Calculated properties

| compound | symmetry | theory | CBM effective mass [m_0] |
|---|---|---|---|
| BaSbAsO6 | P312 | r2SCAN meta-GGA | 0.45 |